Calculated properties

Formula	Space group	Case	Method	Result
triclinic NbCd7Sn8Sb8As8	#1	-	HSE06	theoretical band gap Eg 0.0 eV
Ni7Cu2	P-31m	-	r2SCAN	shear modulus of elasticity 91 GPa; elastic modulus 237 GPa
tetragonal CaAg8Zn4	#139	-	PBEsol	calculated density 8.81 g/cc; energy above the convex hull of competing phases -10 meV per atom; N(EF) 0.36 per eV per atom
hexagonal CaPt3Al2	#191	-	r2SCAN	incompressibility 147 GPa
tetragonal Bi7Ga16WS32	#79	-	HSE06	theoretical band gap Eg 2.1 eV
tetragonal NaCeFe4As4	#123	-	r2SCAN	average surface energy of the equilibrium crystal shape 0.52 J m⁻²; Wulff area fraction of the main facet family 50 %; Wulff shape flatness 3.213; particle elongation (Gibbs–Wulff construction) 1; sphericity (Wulff construction) 0.74; energy of formation for a particle 5 nanometres in size -0.394 eV per atom
orthorhombic Ca2Cu	#62	(0 0 1) facet	optB88-vdW	specific surface energy 0.5 J m⁻²
cubic Y3ScO6	#206	arsenic on the oxygen site (As_O)	the study of a defect (r²SCAN, along one configuration coordinate)	defect luminescence FWHM at room temperature 0.61 eV; defect Huang-Rhys factor S 17.0
tetragonal LiInSnO4	#91	-	r²SCAN+rVV10	incompressibility 127 GPa
Bi2ZnO5	Pbca	-	r2SCAN	V/N 14 Å³ per atom
Cd2Nb2O7	Fd-3m	neutral Cd vacancy	r2SCAN	vacancy-induced change in total magnetic moment 2 μB
monoclinic InNb3O9	#9	-	r²SCAN+rVV10	theoretical band gap Eg 2.7 eV
orthorhombic AgMg2InS4	#31	(0 1 0) facet, sites: 1	the study of adsorption in the RPA (on RPBE's orbitals and r²SCAN's structures)	RPA adsorption energy of CO -0.34 eV
monoclinic ordered CdSnAs1.5P0.5	#5	-	r²SCAN+rVV10	shear modulus of elasticity 27 GPa; elastic modulus 70 GPa
orthorhombic Mn2V3O8	#29	neutral oxygen monovacancy (v_O), O-rich	r²SCAN+U	defect formation energy 3.8 eV
monoclinic ScNb3O9	#11	-	HSE06	V/N 13 Å³ per atom